Computed values

According to DFT-HSE06, an O vacancy with added NH near the interface of Al2O3 on GaN(0001) (0.8 Å into the amorphous Al2O3 from interface 1, the Ga face, (0001), of GaN against Al2O3) (remark: one site in one model; a lower structure may be missing; not checked against measurements) has a passivation reaction energy (negative if exothermic) exchanging atoms with N2 molecules and H2 molecules (Fermi level at mid-gap of GaN) of -1.75 eV and a passivation reaction energy (negative if exothermic) from NH3, releasing H2 (Fermi level at mid-gap of GaN) of -0.64 eV. According to DFT-HSE06, an O-vacancy defect with NH added, near the a-HfO₂/a-In₂O₃ heterointerface (2.4 Å into the amorphous In2O3 from interface 1) (remark: one site in one model; a lower structure may be missing; the passivant doesn't stay bonded at the defect; the defect moves or rebonds away from this site; includes a wider rearrangement of the stack; not checked against measurements) has a passivation reaction energy (negative if exothermic) exchanging atoms with N2 molecules and H2 molecules (Fermi level at mid-gap of amorphous In2O3) of 0.18 eV and a passivation reaction energy (negative if exothermic) from NH3, releasing H2 (Fermi level at mid-gap of amorphous In2O3) of 1.29 eV.